Calculated properties

amorphous InGaZnO4 of low density (5.53 g/cm³), O atom (bonded to 2 In and 1 Zn; 2.78 Å from the defect) at interstitial H (charge -1; as H on metal; nearest metals In at 2.0 Å, In at 2.0 Å, Zn at 2.4 Å, Zn at 2.9 Å and In at 3.1 Å)
functional: r²SCAN
remark: not checked against measurements; a learned potential made the glass; usually not the lowest form at this charge; without the cell's charged background, about 0.2 eV higher per unit of positive charge; with the core hole its sign may differ
initial-state O 1s binding-energy shift (relative to its element's mean in the defect-free film): -0.57 eV
initial-state O 1s binding-energy shift (relative to the same atom without the defect): -0.06 eV